the gas-phase ion-pair formation e⁻ + POCl → PCl⁺ + O⁻ + e⁻ / B2GP-PLYP-D3(BJ)//ωB97X-D3(BJ) (remark: not checked against measurements) / thermochemical onset at 0 K: 14.21 eV
W(110), with half a layer of O in threefold hollows (2×1), reaction BuSH → SBu* + H* (by S-H scission, with the H going to the surface's O; BuSH = butanethiol), 1.13 nm² cell / rev-vdW-DF2//r²SCAN+rVV10 (remark: not checked against measurements) / energy of the adsorbed products relative to the separated reactants: -1.41 eV
splitting of chemisorbed CH2CHC into adsorbed CHCHC and a hydrogen adatom on Si-terminated Mo3Si(110) / harmonic transition-state theory on r²SCAN+rVV10//rev-vdW-DF2 (remark: the same calculation in rev-vdW-DF2 missed its lab check on barriers) / lg(k_fwd/s⁻¹) at 200 °C: 5.4 / lg(k_fwd/s⁻¹) at 300 °C: 6.7 / lg(k_fwd/s⁻¹) at 400 °C: 7.7 / log10 of the site-normalized backward rate constant in s⁻¹ at unit coverages, 300 °C: 7.1
NO adsorbed on TiN(111), with a full layer of O in the places of the next N, and H on one O in three, coverage 1.08 per nm², intact / rev-vdW-DF2 (remark: an idealized termination; a bond of the surface opens) / shortest adsorbate–surface O–Ti distance: 1.87 Å
gas-phase reaction BMe2(NEt2) → BMe2(NHEt) + C2H4 / ωB97M(2)//PBE0-D3(BJ) (remark: not checked against measurements) / heat of reaction at 298 K (ΔH, negative if exothermic): 75.7 kJ mol⁻¹
the gas-phase reaction Sc(iPrCp)3 → Sc(iPrCp)2 + iPrCp / a collision-limit estimate on PBE0-D3(BJ) (remark: not checked against measurements) / upper-limit estimate of log10(k_∞ / s⁻¹) at T = 200 °C: -9.3 / upper-limit estimate of log10(k_∞ / s⁻¹) at T = 300 °C: -3.8 / upper-limit estimate of log10(k_∞ / s⁻¹) at T = 400 °C: 0.1
amorphous In-Ga-Zn oxide (In:Ga:Zn = 5:1:6), In atom (neighbours O at 2.09, 2.19, 2.26 and 2.30 Å; nearest metal Zn at 2.90 Å; 1.79 Å from the defect) with the most spin in its sphere at an O vacancy holding one H (charge 0; as H on metal; the missing O was bonded to 2 In and 2 Zn; nearest metals In at 1.8 Å, In at 2.0 Å, In at 2.5 Å, Zn at 2.5 Å and Zn at 2.8 Å) / r2SCAN (remark: not checked against measurements; a learned potential made the glass; it may ionize in a larger cell; this method's Ga and In couplings were 30 to 70% too small in two measured radicals; the isotropic part lacks core polarization; this form is never the stable one in HSE06) / ¹¹⁵In Fermi contact hyperfine coupling: 2668 MHz / weakest principal hyperfine coupling to the indium-115 nucleus: 2603 MHz / intermediate-magnitude principal value of the ¹¹⁵In hyperfine tensor: 2610 MHz / strongest principal hyperfine coupling to the indium-115 nucleus: 2790 MHz
H interstitial in a stack of monoclinic HfO2(010) between two W(110) electrodes, 2.0 Å from the electrode's outer plane at interface 1, 9.4×10¹³ per cm² / HSE06 (remark: one site in one model; not checked against measurements) / defect formation energy for electrons exchanged with the electrode Fermi level, with respect to H2 molecules: -0.92 eV
4H-SiC [P6_3mc], Se-on-C substitution (SeC), in its lowest form at each charge / HSE06 (remark: its two charges lie on unlike sites or axes; not checked against measurements) / defect level E(+2/+1) − E_v, hydrostatic strain with ΔV/V₀ = -1.5%: 2.483 eV / defect level E(+2/+1) − E_v, hydrostatic strain with ΔV/V₀ = +1.5%: 2.448 eV / ε(+2/+1) − E_VBM at -2% biaxial (001) strain: 2.411 eV / ε(+2/+1) − E_VBM at +2% biaxial (001) strain: 2.310 eV / CTL (+2/+1) from the valence band edge at -1% strain, [100] uniaxial loading, most favourable orientation: 2.396 eV / CTL (+2/+1) from the valence band edge at +1% strain, [100] uniaxial loading, most favourable orientation: 2.411 eV
decomposition of surface-bound HCOO to surface-bound HCO and oxygen adatom on Ru(10-11) / optB88-vdW//rev-vdW-DF2 (remark: not checked against measurements) / ΔE_r (each adsorbed species calculated separately): -0.57 eV
the gas-phase reaction TiF2(OH)2 → TiF2(OH) + OH / ωB97M-V//PBE0-D3(BJ) (remark: not checked against measurements) / ΔH_diss(298 K) of the bond: 428.5 kJ mol⁻¹ / ΔG (298 K, 1 bar): 384 kJ mol⁻¹ / ΔG (500 K, 1 bar): 355 kJ mol⁻¹ / ΔG (700 K, 1 bar): 326 kJ mol⁻¹
gaseous trimethylindium (InMe3), C atom (bonded to 3 H and In; one of 3 alike), isolated molecule / RPBE ΔSCF on r²SCAN+rVV10 geometries (remark: its lab check passed, but lacked some of these elements) / vacuum-referenced C 1s core-level binding energy calibrated against one experimental peak: 289.33 eV / C 1s XPS peak shift in binding energy, referenced to C with 4 bonded H neighbours in CH4 vapour: -1.51 eV
additional H2O unit in noncrystalline Ga2O3 (present as the molecule or as two hydroxyl species), at a site beside a void where it rests at charge 0 as two hydroxyls, with O bonded to Ga at 1.90 Å, Ga at 1.97 Å, and O bonded to Ga at 1.91 Å, Ga at 2.02 Å / HSE06 (relaxed in HSE06) (remark: a learned potential made the glass; not checked against measurements, and a related check on crystals missed; one site in one model) / reaction energy for dissociation of the molecule into two hydroxyls: -0.38 eV
bare RuAl(110) following fluorine adsorption, 12.0 × 10¹⁴ cm⁻² F added, removal of one surface atom as Ru(g), 1.00 nm² cell / rev-vdW-DF2//r²SCAN+rVV10 (remark: not checked against measurements; a rebuilt layer, which a real surface needn't reach; an upper bound; r2SCAN+rVV10's magnetism here may be an artefact) / energy cost of removal at the easiest site found, with any ligands abstracted from the surface: 8.02 eV
gaseous TiBr4, 10 Pa in 100 Pa of N2 / unimolecular rate theory on PBE0-D3(BJ) (remark: the same calculation in ωB97M-V missed its lab check on main-group rates) / decadic logarithm of the maximum total rate coefficient for single-step unimolecular decomposition in s⁻¹ at 100 °C: -25.3 / decadic logarithm of the maximum total rate coefficient for single-step unimolecular decomposition in s⁻¹ at 200 °C: -16.9 / decadic logarithm of the maximum total rate coefficient for single-step unimolecular decomposition in s⁻¹ at 300 °C: -11.6 / decadic logarithm of the maximum total rate coefficient for single-step unimolecular decomposition in s⁻¹ at 400 °C: -7.9 / temperature at which the maximum estimate of the total one-step unimolecular dissociation rate reaches 0.01 s⁻¹: 690 °C
substitutional C at the Ti site 1.0 Å below the Si-terminated C54-TiSi2(111) surface, axes a < b < c, C relaxes off the site / RPBE on rescaled rev-vdW-DF2 geometries (remark: the same calculation in rev-vdW-DF2 missed its lab check on pure metals; the clean surface is partly reconstructed) / substitution energy of C for Ti (C referenced to gas-phase CH4 minus 2 H2, Ti to solid Ti): 4.48 eV
a-InGaZnO4 (cooling rate 270 K/ps), O atom (bonded to 2 In and 2 Zn; 3.59 Å from the defect) at an O vacancy holding two H (charge 0; as two H on metals; the missing O was bonded to 1 In, 1 Ga and 2 Zn; nearest metals Ga at 1.8 Å, Zn at 2.0 Å, In at 2.2 Å, Zn at 2.3 Å and In at 3.6 Å) / LAK on r²SCAN geometries (remark: such values missed their lab check; a learned potential made the glass) / ¹⁷O C_Q: 3.11 MHz
decomposition of surface-bound CH2C to surface-bound CHC and hydrogen adatom on Ir(211) / optB88-vdW//rev-vdW-DF2 (remark: the same calculation in rev-vdW-DF2 missed its lab check) / intrinsic activation energy of the surface step, from the adsorbed reactant: 0.40 eV
the gas-phase protolysis Al(CH3)3 + HI → Al(CH3)2I + CH4 / PBE0-D3(BJ)//ωB97X-D3(BJ) / heat of reaction ΔH at 298 K: -164.1 kJ mol⁻¹
gaseous Hf(vinyl)(OMe)3⁺, doublet, cation of: trimethoxo(vinyl)hafnium / ωB97X-D3(BJ) / zero point energy (ZPE): 4.483 eV
polar orthorhombic (Pca21) ZrO2 with Al on 3.12% of the cation sites and F on 1.56% of the anion sites, stress-free, one quasi-random Zr31AlO63F cell / r²SCAN+rVV10 / mean Bader charge on Al atoms: 2.60 e / mean Bader charge on Zr atoms: 2.69 e / mean Bader charge on O atoms: -1.35 e / mean Bader charge on F atoms: -0.88 e
zinc-blende ZnSe, Mg-on-Zn substitution (MgZn), neutral, 1e20 defects/cm³ / PBEsol (partly with r²SCAN force constants) + T-matrix and Boltzmann transport (remark: the same calculation in r2SCAN missed its lab check) / lattice contribution to thermal conductivity at room temperature including boundary scattering with L_b = 20 nm: 3.70 W/m-K / lattice contribution to thermal conductivity at room temperature including boundary scattering with L_b = 100 nm: 7.27 W/m-K / lattice contribution to thermal conductivity at room temperature including boundary scattering with L_b = 1000 nm: 12.6 W/m-K
single Cl-for-O substitution in amorphous-phase In2O3, Fermi level at the conduction band minimum, against ½Cl2 and ½O2 / HSE06 (remark: a learned potential made the glass; not checked against measurements; some sites trap no further electrons) / root-mean-square deviation of the formation energy from its site average, charge +1: 0.51 eV
Si-I, Sc interstitial defect (Sc_i), charge +2, spin 1/2, about C3v symmetry, nucleus: Si with 4 Si at 2.35 Å, 5.97 Å from the atom with the most spin, mean of 3 alike / PBEsol on HSE06 geometries / spin density integrated over the atom's Voronoi cell: 0.007 electrons
β-Si3N4, C–Ge defect pair (CN–GeSi), charge -1, on the N site with 3 Si at 1.73 to 1.74 Å / r2SCAN / N Bader charge (one atom, 3.3 Å from the defect center): -2.34 e / Si Bader charge (one atom, 3.3 Å from the defect center): 3.10 e / N Bader charge (one atom, 3.6 Å from the defect center): -2.34 e / N Bader charge (one atom, 3.7 Å from the defect center): -2.34 e / Si Bader charge (one atom, 3.8 Å from the defect center): 3.11 e
Pca2₁ HfO2 with Y on 12.5% and Ta on 12.5% of the cation sites, stress-free, one quasi-random Hf24Y4Ta4O64 cell, single domain, axis 1 the long one and 3 along the polarization as counted from fluorite / LDA (remark: not checked against measurements) / C44: 91 GPa / C55: 94 GPa / C66: 136 GPa
neutral complex [Hf(C2H5NO2)(OH)4(H2O)] in water, distorted octahedral, singlet, ligand bound by 1 carboxyl O, protonated at amine N; ligand, in any protonation state: glycinate / B3LYP-D4/C-PCM with no outer waters / Hf–O coordination distance for the bound carboxyl group: 2.190 Å / shortest Hf–OH bond length: 2.016 Å / longest Hf–O(hydroxo) distance: 2.112 Å / d(Hf–OH2): 2.377 Å
Cu [Fm-3m], vanadium replacing copper at the intrinsic stacking fault on the (111) plane / r2SCAN (remark: not checked against measurements) / E_seg at the site nearest the fault plane, negative for binding: 0.020 eV / E_seg at the most stable site near the fault, negative for binding: -0.010 eV
pristine Mo(110), surface Mo atom (bonded to 10 Mo, and to 2 F and N of the adsorbate; 0.1 Å above the adsorbate-free surface's top heavy atom) beside reacted NF3 (split into N (on Mo) and 3 × F (on Mo)), coverage 0.89 per nm² / PBEsol ΔSCF on r²SCAN+rVV10 geometries (remark: its lab check passed, but had no case like this; other products may be lower) / Mo 3d5/2 core-electron binding energy (CEBE) from E_F on a scale anchored to one measured line: 228.13 eV / Mo 3d5/2 BE shift from the substrate signal: 0.23 eV
defect-pyrochlore-structured SrHfO3, stress-free, space group Fd-3m / HSE06 on r²SCAN+rVV10 geometries (remark: not checked against measurements; the defect-pyrochlore cell's phonons weren't tested) / theoretical energy band gap: 1.28 eV
O interstitial in amorphous In-Zn-O (In:Zn = 2:1), at a site where it rests at charge 0 as a peroxide ion, with O bonded to Zn at 2.03 Å, In at 2.18 Å, Zn at 2.44 Å, and O bonded to Zn at 2.09 Å, In at 2.28 Å, In at 2.56 Å / HISS (remark: a learned potential made the glass; not checked against measurements, and a related check on crystals missed; a single hole may be bound too weakly; one site in one model) / E_CBM - E(−/0): 0.23 eV / E_CBM - E(2−/−): 1.18 eV / E(−/0) - E_VBM: 2.60 eV / E(2−/−) - E_VBM: 1.66 eV
a-InGaZnO (In:Ga:Zn = 2:1:3), Zn atom (neighbours O at 1.92, 1.94 and 2.00 Å; nearest metal Ga at 2.86 Å; 3.33 Å from the defect) at an O vacancy holding one H (charge 0; as H on metal; the missing O was bonded to 1 In and 3 Zn; nearest metals Zn at 1.9 Å, Zn at 2.2 Å, In at 2.2 Å, Zn at 2.4 Å and Zn at 3.2 Å) / r2SCAN (remark: not checked against measurements; a learned potential made the glass; it may ionize in a larger cell; the isotropic part lacks core polarization; this form is never the stable one in HSE06) / Fermi contact term a_iso for ⁶⁷Zn: 79.0 MHz / ⁶⁷Zn hyperfine coupling A_xx (smallest-magnitude principal value): 69.0 MHz / ⁶⁷Zn hyperfine principal value (intermediate in magnitude): 73.0 MHz / largest-magnitude ⁶⁷Zn A-tensor principal component: 93.0 MHz